DFT results

- ScHfCo$_2$ [P4/mmm]: PET-OMat-S (machine-learned potential) volume 15.6 Å³/atom